DFT results

compound, space group, system, theory, remark, defect formation energy [eV]
MoPt2Si3, Pmc21, "neutral Pt antisite on the Mo site, 24-site supercell, all Δμ = 0 relative to the elemental phases", vdW-DF-cx, doubtful: it includes the strain energy of another functional's geometry, 1.19
Na3LiAl4O8, C2, "neutral Al vacancy (site 1 of 3), 32-atom cell, from the pure elements", GGA-PBEsol, -, 12.61
wurtzite magnesia, -, "neutral Mg monovacancy, supercell size: 36 atoms, chemical potential limit: Mg-rich", GGA-PBEsol, -, 8.92
TiNbCN, P-6m2, "neutral N monovacancy (next to 1 Nb and 4 Ti), 36-site supercell, all Δμ = 0 relative to the elemental phases", r²SCAN, -, 3.48
PdCu4Al4Sn, Cm, "neutral Sn interstitial, 30-atom cell, from the pure elements", PET-MAD-S 1.6 (machine-learned potential), -, 2.66
BaPbSn2O6, Amm2, "neutral O monovacancy (2-fold site), 30-site supercell, all Δμ = 0 relative to the elemental phases", GGA-PBEsol, -, 3.63
HfSn2SiO8, Cmm2, "neutral O monovacancy (site 1 of 4), 24-site supercell, all Δμ = 0 relative to the elemental phases", r²SCAN, doubtful: it includes the strain energy of another functional's geometry, 4.85
GaBP2, P3m1, "neutral P antisite on the Ga site, 36-site supercell, all Δμ = 0 relative to the elemental phases", GGA-PBE, doubtful: it includes the strain energy of another functional's geometry, 1.53
CoNi3, Cmmm, "neutral Ni-on-Co antisite, 32-atom cell, Co-rich", GGA-PBEsol, -, -0.08
AuGaO2, P63/mmc, "neutral Au monovacancy, 32-site supercell, all Δμ = 0 relative to the elemental phases", PET-OMat-S (machine-learned potential), -, 0.02
scheelite-type CaZnF4, -, "neutral Ca monovacancy, 24-site supercell, all Δμ = 0 relative to the elemental phases", GGA-PBEsol, doubtful: it includes the strain energy of another functional's geometry, 13.32
W3GeSi5, Fmm2, "neutral Si monovacancy (next to 1 Ge, 4 Si and 5 W), 27-site supercell, all Δμ = 0 relative to the elemental phases", r²SCAN, -, 2.49